Simulation summary

- m-HfO2, Hg(Hf), charge -1, spin 1/2, about C1 symmetry, nucleus: O with 2 Hf at 2.06 to 2.08 Å and 1 Hg at 2.21 Å, with the most spin: hybrid DFT (HSE06) isotropic ¹⁷O hyperfine constant A_iso -51.0 MHz, ¹⁷O dipolar hyperfine coupling T (A∥ = a_iso + 2T) -60.8 MHz, ¹⁷O nuclear quadrupole coupling e²Qq/h -8.03 MHz, asymmetry parameter of the electric-field-gradient (EFG) tensor 0.39, atomic spin population (Voronoi partitioning) 0.371 electrons, spin-up minus spin-down s occupation in the atom's PAW sphere 0.009 electrons